EAM (force field) gives CoCu₅ intermetallic (No. 12) a highest zone-centre vibration of the computed cell of 286.8 cm⁻¹. HSE06+D3(BJ) predicts that NbWSSe₃ (No. 156) (under biaxial strain of -1.6% in the (0001) plane) has a volume of 18.5 Å³ per atom. HSE06+D3 predicts that BiGaO₂S (No. 99) has a lattice constant a of 3.763 Å, a lattice constant c of 5.615 Å, a density of 7.158 g/cm³ and a mean distance to the nearest neighbour of 2.112 Å. DFT-r2SCAN gives MgZnSeS (No. 33) a mean electronic relative permittivity of 4.817 and a long-wavelength refractive index (mean over directions) of 2.195. DFT-r2SCAN gives Pb2AsI (R3m) an energy of formation of -0.43 eV per atom. DFT-PBEsol predicts that barium tantalum tin oxide (Ba₂TaSnO₆) (No. 123) has a density of states within about 0.2 eV of the Fermi level of 0.104 states/eV per atom, a shear modulus (Hill average) of 79.54 GPa, a Young's modulus (Hill average) of 198.3 GPa, an elastic constant C11 of 299.8 GPa, an elastic constant C12 of 78.80 GPa and an elastic constant C13 of 60.79 GPa. DFT-r2SCAN gives TiTa₂Mo intermetallic (No. 216) a volume of 17.0 Å³ per atom. r2SCAN+rVV10 gives calcium selenide (CaSe₃) (No. 63) a volume of 26.4 Å³ per atom. PET-OMAD-S (machine-learned potential) predicts that hafnium tantalum tungsten carbide (HfTa₂WC₄) (No. 25) has an energy of formation of -0.57 eV per atom. rev-vdW-DF2 gives TeSeO₆ (No. 148) (+2.4% [0001] uniaxial strain, lateral dimensions fixed) an energy relative to the unstrained cell of 4.776 meV/atom and a uniaxial stress, positive in tension of 5.718 GPa. GAM predicts that strontium ruthenium phosphide (SrRuP) (No. 129) has a volume of 23.8 Å³ per atom. r2SCAN+rVV10 predicts that CsRbLiSb (P21/m) has an energy of formation of -0.62 eV per atom. DFT-r2SCAN gives magnesium yttrium selenide (MgY₄Se₇) (No. 8) (+1% axial strain in the [010] direction) an energy relative to the unstrained cell of 0.863 meV/atom and a uniaxial stress, positive in tension of 1.099 GPa. TPSS predicts that calcium manganese phosphide (CaMn₂P₂) (No. 164) (-1.5% axial strain in the [0001] direction) (remark: doubtful) has a volume of 16.6 Å³ per atom. r2SCAN+D3(BJ) predicts that Hf2TiS5Se (Cm) (+4.5% uniaxial strain along [100]) has a lattice constant a of 13.83 Å, a lattice constant b of 3.577 Å, a lattice constant c of 8.511 Å, a density of 5.300 g/cm³, a mean distance to the nearest neighbour of 2.496 Å and a shortest distance from Se to its first shell of neighbours of 2.581 Å. DFT-HSE06 predicts that TiPtCu₂ intermetallic (No. 123) has a lowest optical phonon at the zone centre (negative if imaginary) of 102.5 cm⁻¹. DFT-HSE06 gives Zn₃CdC₄N₈ (No. 166) (remark: doubtful: it includes the strain energy of another functional's geometry) an energy of mixing from CdCN2 and ZnCN2 in the R-3m structure of 14.71 meV/atom. PET-OMAD-S (machine-learned potential) gives SrAg2SeTe (P3m1) a bulk modulus of 48 GPa. HSEsol gives SrBePH (No. 156) (remark: without LO-TO splitting) a top optical phonon of 1463 cm⁻¹. DFT-PBEsol gives InAl₃Sb₂As₂ (No. 160) a shear modulus (Hill average) of 29.97 GPa, a Young's modulus (Hill average) of 76.59 GPa, an elastic constant C11 of 102.3 GPa, an elastic constant C12 of 36.90 GPa and an elastic constant C13 of 31.61 GPa. vdW-DF2 predicts that Heusler MnRh₂Al has a volume of 14.6 Å³ per atom. DFT-PBEsol gives In4Al2AsSb5 (P3m1) (-2% biaxial strain in the (0001) plane) (remark: without LO-TO splitting) a top optical phonon of 318 cm⁻¹. HSE06+D3(BJ) gives Sn₂STeSe₂ (No. 8) (remark: without LO-TO splitting) a top optical phonon of 360 cm⁻¹. DFT-HSE06 gives Ti3As4 (Pnma) a density of states within about 0.4 eV of the Fermi level of 0.357 states/eV per atom.